At the r²SCAN with independent particles and HSE06's gap, at long wavelengths level, beta-silver aluminate (gap: HSE06, wavelength: 589, thickness: 500) shows a zero-frequency IPA refractive index n(0) of 1.88 and an IPA birefringence Δn(0) in the static limit of 0.008.
At the r²SCAN with independent particles and HSE06's gap, at long wavelengths level, Pb3ZnNb2O9 (space group Cm) (gap: HSE06, wavelength: 589, thickness: 500) shows a zero-frequency IPA refractive index n(0) of 2.365 and an IPA birefringence Δn(0) in the static limit of 0.081. Experiment gives Pb3ZnNb2O9 (perovskite) a refractive index of 2.5 (single crystal, at 632.8 nm, in the basal plane, 293 K). Experiment gives Pb3ZnNb2O9 (rhombohedral, R3m) a size of the birefringence of 0.013 (single crystal, 298 K, optically positive, no applied field).
At the r²SCAN with independent particles and HSE06's gap, at long wavelengths level, rhombohedral LaAlO3 (space group R-3c) (gap: HSE06, wavelength: 589, thickness: 500) shows a zero-frequency IPA refractive index n(0) of 2.02 and an IPA birefringence Δn(0) in the static limit of 0.016. As measured, it has a refractive index of 2 (single crystal, at 611 nm).
According to r²SCAN with independent particles and HSE06's gap, at long wavelengths, InSiS₃ (space group P3̄1m) (gap: HSE06, wavelength: 589, thickness: 500) has a zero-frequency IPA refractive index n(0) of 2.34 and an IPA birefringence Δn(0) in the static limit of 0.256.
According to r²SCAN+rVV10 with independent particles and HSE06's gap, at long wavelengths, LiSiBO4 (space group I-4) (gap: HSE06, wavelength: 589, thickness: 500) has a zero-frequency IPA refractive index n(0) of 1.593 and an IPA birefringence Δn(0) in the static limit of 0.002.
At the r²SCAN with independent particles and r²SCANh's gap, at long wavelengths level, chalcopyrite zinc germanium phosphide (gap: own, wavelength: 589, thickness: 500) shows a zero-frequency IPA refractive index n(0) of 3.13 and an IPA birefringence Δn(0) in the static limit of 0.020. Measurements on it find a refractive index of 3.14 (at 2300 nm) and a size of the birefringence of 0.04 (chalcopyrite, approximate).
According to r²SCAN with independent particles and HSE06's gap, at long wavelengths, cadmium orthosilicate (space group Pnma) (gap: HSE06, wavelength: 420, thickness: 500) has a zero-frequency IPA refractive index n(0) of 1.706 and an IPA birefringence Δn(0) in the static limit of 0.030. In experiments on Cd2SiO4 (Fddd), the size of the birefringence is 0.014 (at 589 nm).
According to r²SCAN with independent particles and r²SCANh's gap, at long wavelengths, HgTl₂SiSe₄ (space group I4̄2m) (gap: own, wavelength: 589, thickness: 500) has a zero-frequency IPA refractive index n(0) of 2.837 and an IPA birefringence Δn(0) in the static limit of 0.159.
At the r²SCAN with independent particles and HSE06's gap, at long wavelengths level, ABW-type FeCsSiO₄ (gap: HSE06, wavelength: 589, thickness: 500) shows a zero-frequency IPA refractive index n(0) of 1.68 and an IPA birefringence Δn(0) in the static limit of 0.011.
According to r²SCAN with independent particles and HSE06's gap, at long wavelengths, melilite-type MgBa₂Ge₂O₇ (gap: HSE06, wavelength: 193, thickness: 500) has a zero-frequency IPA refractive index n(0) of 1.71 and an IPA birefringence Δn(0) in the static limit of 0.037.
According to r²SCAN with independent particles and HSE06's gap, at long wavelengths, palladium phosphide sulfide (space group Pbcn) (gap: HSE06, wavelength: 1550, thickness: 500) has a zero-frequency IPA refractive index n(0) of 3.296 and an IPA birefringence Δn(0) in the static limit of 0.647.
According to r²SCAN with independent particles and HSE06's gap, at long wavelengths, ZnK₂O₂ (space group Ibam) (gap: HSE06, wavelength: 589, thickness: 500) has a zero-frequency IPA refractive index n(0) of 1.73 and an IPA birefringence Δn(0) in the static limit of 0.064.
At the r²SCAN with independent particles and HSE06's gap, at long wavelengths level, Rb2AgScF6 (space group Fm-3m) (gap: HSE06, wavelength: 193, thickness: 500) shows a zero-frequency IPA refractive index n(0) of 1.51 and an IPA birefringence Δn(0) in the static limit of 0.000.
According to r²SCAN with independent particles and r²SCANh's gap, at long wavelengths, SrTi2O5 (space group Pnma) (gap: own, wavelength: 589, thickness: 500) has a zero-frequency IPA refractive index n(0) of 2.05 and an IPA birefringence Δn(0) in the static limit of 0.091.
According to r²SCAN with independent particles and HSEsol's gap, at long wavelengths, stannite-type CdCu₂SiTe₄ (gap: own, wavelength: 589, thickness: 500) has a zero-frequency IPA refractive index n(0) of 3.095 and an IPA birefringence Δn(0) in the static limit of 0.091.
At the r²SCAN+U with independent particles and HSE06's gap, at long wavelengths level, W₂ZnCuO₈ (space group P1) (gap: HSE06, wavelength: 589, thickness: 100) shows a zero-frequency IPA refractive index n(0) of 2.15 and an IPA birefringence Δn(0) in the static limit of 0.175.
At the r²SCAN with independent particles and HSE06's gap, at long wavelengths level, cubic barium zirconate (gap: HSE06, wavelength: 589, thickness: 500) shows a zero-frequency IPA refractive index n(0) of 2.03 and an IPA birefringence Δn(0) in the static limit of 0.000.
At the r²SCAN with independent particles and HSE06's gap, at long wavelengths level, orthorhombic perovskite neodymium gallate (gap: HSE06, wavelength: 589, thickness: 500) shows a zero-frequency IPA refractive index n(0) of 2.03 and an IPA birefringence Δn(0) in the static limit of 0.033.
According to r²SCAN with independent particles and HSE06's gap, at long wavelengths, barium dititanate (space group Cmcm) (gap: HSE06, wavelength: 589, thickness: 500) has a zero-frequency IPA refractive index n(0) of 2.226 and an IPA birefringence Δn(0) in the static limit of 0.146.
At the r²SCAN with independent particles and HSE06's gap, at long wavelengths level, SnAg₂SeS₂ (space group Cmc2₁) (gap: HSE06, wavelength: 589, thickness: 500) shows a zero-frequency IPA refractive index n(0) of 2.761 and an IPA birefringence Δn(0) in the static limit of 0.150.
According to r²SCAN with independent particles and HSE06's gap, at long wavelengths, Zn2GeO4 (space group R-3) (gap: own, wavelength: 589, thickness: 500) has a zero-frequency IPA refractive index n(0) of 1.74 and an IPA birefringence Δn(0) in the static limit of 0.023. Measurements on it find a refractive index of 1.769 (hexagonal, at 589 nm, in the basal plane).
At the r²SCAN with independent particles and HSE06's gap, at long wavelengths level, hexagonal GaYO₃ (space group P6₃cm) (gap: HSE06, wavelength: 589, thickness: 500) shows a zero-frequency IPA refractive index n(0) of 1.91 and an IPA birefringence Δn(0) in the static limit of 0.007.
At the r²SCAN+U with independent particles and r²SCAN+U's gap, at long wavelengths level, Cu5O2(AsO4)2 (space group P-1) (gap: own, wavelength: 589, thickness: 30) shows a zero-frequency IPA refractive index n(0) of 2.11 and an IPA birefringence Δn(0) in the static limit of 0.150.
According to r²SCAN with independent particles and HSE06's gap, at long wavelengths, BiLuSrBaO₆ (space group Pc) (gap: HSE06, wavelength: 302, thickness: 500) has a zero-frequency IPA refractive index n(0) of 2.05 and an IPA birefringence Δn(0) in the static limit of 0.011.